A (010) slab of Nb<sub>3</sub>Ti<sub>2</sub>N<sub>5</sub> (C2/m) (8.6 Å thick film) was studied in DFT-PBEsol, where its E<sub>surf</sub> equals 1.39 J m-2. Within BEEF-vdW, Be substituting for Ir in IrO2 (P42/mnm) (1 in 8) is found to have a substitution energy E<sub>sub</sub> of -2.49 eV. Within DFT-PBEsol, a (0001)-cut slab of Sn<sub>3</sub>Ba (approx. thickness 8 Å, Ga instead of the outermost Sn) (remark: doubtful) is found to have an electronic density of states near the Fermi level (within about 0.2 eV) of 0.387 states/eV per atom. Within DFT-r2SCAN, Ga on the B site (next to 5 B and 1 C) in B<sub>13</sub>C<sub>2</sub> (R-3m) (1-in-52 replacement) is found to have an electronic density of states near the Fermi level (within about 0.4 eV) of 0.167 states/eV per atom. Ir on the Ti site in cubic Al<sub>3</sub>Ti (25% Ir doping) was studied in DFT-HSE06, where its electronic density of states near the Fermi level (within about 0.4 eV) equals 0.309 states/eV per atom. Within DFT-r2SCAN, Mn<sub>2</sub>Ge (P6<sub>3</sub>/mmc) is found to have an electronic density of states near the Fermi level (within about 0.4 eV) of 0.549 states/eV per atom, a near-E<sub>F</sub> spin polarization of -20.27 % and a highest spin moment of any atom of 3.438 Bohr magnetons. The (110) surface of Ti2CoIn (C2/m) (9.0 Å film) was studied in DFT-PBEsol, where its E<sub>vac</sub> − E<sub>F</sub> equals 3.27 eV. Within DFT-PBEsol, BiZnTi<sub>6</sub> (Pm-3) is found to have an electronic density of states near the Fermi level (within about 0.4 eV) of 1.373 states/eV per atom. A neutral H interstitial in Al<sub>4</sub>Au<sub>3</sub>MgCa<sub>2</sub> (P-4m2) (30-atom supercell, elemental reference states) was studied in DFT-HSE06 (remark: doubtful: it includes the strain energy of another functional's geometry), where its E<sub>form</sub> equals -0.20 eV. InGaMn (Amm2) was studied in DFT-r2SCAN (remark: doubtful), where its bulk modulus B equals 53 GPa. Within DFT-HSE06, P on the S site (8-fold site) in CeS<sub>2</sub> (P4/nmm) (1-in-16 replacement) is found to have a highest spin moment of any atom of 0.939 Bohr magnetons. Within DFT-HSE06, Pd on the Rh site (next to 11 Nb and 3 Rh) in Rh<sub>3</sub>Nb<sub>13</sub> (Amm2) (1-in-6 replacement) is found to have an electronic density of states near the Fermi level (within about 0.4 eV) of 0.652 states/eV per atom. N on the O site (4-fold site) in MoSc<sub>2</sub>CaO<sub>6</sub> (R3) (1-in-24 replacement) was studied in DFT-r2SCAN (remark: doubtful: the cells may differ in a second way, such as a distortion that only some of them made, so their differences needn't come from the stated change), where its volume change per atom equals 0.586 %. The (101) surface of Ta2WSi2 (P4/mbm) (12.4 Å film) was studied in optB88-vdW, where its E<sub>vac</sub> − E<sub>F</sub> equals 4.35 eV. Within SevenNet-l3i5 (machine-learned potential), Pt on the Ge site in chalcopyrite ZnGeAs<sub>2</sub> (1-in-8 replacement) is found to have a substitution energy E<sub>sub</sub> of 0.61 eV. Within DFT-r2SCAN, IrCaO<sub>3</sub> (Pnma) is found to have a ΔE<sub>f</sub> of -1.85 eV/atom. A neutral H interstitial in AuPtK<sub>5</sub>O<sub>2</sub> (P4/mmm) (supercell of 36 atoms) was studied in BLYP (remark: doubtful), where its total spin magnetic moment of the cell equals 0.001 Bohr magnetons and its highest spin moment of any atom equals 0.000 Bohr magnetons. Cu on the Co site (12-fold site) in Co<sub>7</sub>Ti<sub>4</sub>Ge<sub>3</sub>Si<sub>3</sub> (R3m) (1-in-14 replacement) was studied in DFT-r2SCAN, where its electronic density of states near the Fermi level (within about 0.4 eV) equals 0.683 states/eV per atom. A (100) slab of IrZrSi (Pnma) (9.8 Å thick film) was studied in vdW-DF2, where its E<sub>vac</sub> − E<sub>F</sub> equals 4.62 eV. The (100) surface of AlNbO4 (I41md) (9.7 Å film) was studied in DFT-r2SCAN, where its conduction band minimum below the vacuum level equals 5.36 eV. Li on the Mo site in 2H-MoSe<sub>2</sub> (1-in-8 replacement) was studied in DFT-HSE06 (remark: doubtful: the moment doesn't fit the electron count, so bands are partly filled on this k-mesh), where its total spin magnetic moment of the cell equals 2.5 Bohr magnetons and its highest spin moment of any atom equals 0.462 Bohr magnetons. The (10-10) surface of SrNiO3 (P63mc) (4.6 Å film) was studied in LDA+U, where its conduction band minimum below the vacuum level equals 2.66 eV. Sc6P3Sb2Bi (C2/m) was studied in LDA (VWN), where its electronic density of states near the Fermi level (within about 0.4 eV) equals 0.316 states/eV per atom. A (100) slab of Pt<sub>3</sub>Fe (I4/mmm) (3.9 Å thick film) was studied in N12, where its magnetic moment per atom equals 1.07 μ_B/atom. Within GW (G₀W₀@r2SCAN), a two-dimensional (2D) nanosheet of AlNaP<sub>2</sub>Se<sub>6</sub> is found to have a calculated largest energy gap near the Fermi level of 4.113 eV and a calculated E<sub>gap</sub> (HOMO-LUMO) of 4.113 eV. Within r2SCAN+D3(BJ), the (001) surface of HfS2 (Fd-3m) (10.2 Å film) is found to have an E<sub>surf</sub> of 0.76 J m-2. A neutral H interstitial in SnSr<sub>2</sub>I<sub>6</sub> (R-3m) (supercell of 36 atoms) was studied in HSE06+D3(BJ), where its calculated largest energy gap near the Fermi level equals 1.752 eV, its calculated E<sub>gap</sub> (HOMO-LUMO) equals 1.752 eV, its total spin magnetic moment of the cell equals 1 Bohr magnetons and its highest spin moment of any atom equals 0.471 Bohr magnetons. Within DFT-HSE06, Ga<sub>2</sub>In<sub>3</sub>As<sub>4</sub>Sb (Cm) is found to have a calculated largest energy gap near the Fermi level of 0.503 eV and a calculated E<sub>gap</sub> (HOMO-LUMO) of 0.503 eV. Within DFT-PBEsol, As on the O site (next to 4 La) in pyrochlore Sn<sub>2</sub>La<sub>2</sub>O<sub>7</sub> (1-in-28 replacement) is found to have a calculated largest energy gap near the Fermi level of 1.314 eV and a calculated E<sub>gap</sub> (HOMO-LUMO) of 0.000 eV. Experimentally, undoped Sn2La2O7 (cubic, Fd-3m) has an optical gap of 3.93 eV (hydrothermal powder, 13 nm crystallites, from absorption edge, UV-vis diffuse reflectance). rock-salt NbC (Fm-3m) was studied in r2SCAN+D3(BJ)-ATM, where its electronic density of states near the Fermi level (within about 0.4 eV) equals 0.366 states/eV per atom. Within DFT-r2SCAN, a neutral Ta vacancy in VTaO4 (C2/m) (36-atom cell) is found to have a mean radial displacement of the defect's first coordination shell (positive outward) of 0.205 Å and a maximum host-atom displacement of 0.354 Å. Sc<sub>6</sub>GeTe<sub>2</sub>S<sub>3</sub> (C2) was studied in DFT-r2SCAN, where its ΔE<sub>f</sub> equals -1.64 eV/atom.